Calculated properties

Crystal & Case & Theory & Remark & Shortest Si-Rh bond length between adsorbate and surface [Å] & Shortest H-Rh bond length between adsorbate and surface [Å] & Largest Si-H bond length change upon adsorption [Å] \\
\hline
SiH$_2$ on an otherwise clean Rh(111) surface & undissociated, 1.01 molecules/nm² & r2SCAN+rVV10 & partly dissociated, with a bond stretched by over 18%; at best metastable, as a reacted form is lower in r2SCAN+rVV10 & 2.28 & 1.63 & 0.311 \\